P63/mmc Re(0001) on Pnma Sr3SiO(100) was studied in r2SCAN+rVV10 with HSE06 band edges (remark: this method failed a lab check: a barrier's change between two metals on one substrate), where its electron barrier equals 0.64 eV and its hole barrier equals 0.04 eV. Within r2SCAN+rVV10, Tl(0001) on Al-ended AlB2(0001) (aluminium diboride structure) is found to have a work of separation of 1.08 J/m², a work of adhesion (at most twice the metal's surface energy) of 0.94 J/m², a contact angle of 0 degrees and a spacing of 2.70 Å. a GeS(100)/MnO₂(101) junction was studied in r2SCAN+rVV10, where its work of separation equals 1.02 J/m², its shortest distance across equals 1.82 Å and its interface dipole equals -1.38 eV. Within hybrid DFT (HSE06), MgSiAs₂(001) on top of CdSnP₂(100) (remark: not checked against measurements) is found to have a valence offset (film less substrate) of 0.05 eV and a conduction offset (film less substrate) of 0.60 eV. Within DFT (r2SCAN), InGaP₂(001) covered by CoSi₂ is found to have an interface energy of 1.32 J/m². Hf3Ga on amorphous HfO2 was studied in r2SCAN with HSE06 band edges (remark: a learned potential made the glass; doubtful), where its hole barrier equals 4.256 eV. BP(100) on top of K₂SnCl₆(100) was studied in r2SCAN+rVV10 with HSE06 band edges, where its valence offset (film less substrate) equals 2.65 eV and its conduction offset (film less substrate) equals 0.91 eV. Within DFT (r2SCAN), AlN(101̄0) covered by ScIr is found to have an interface energy of 1.64 J/m².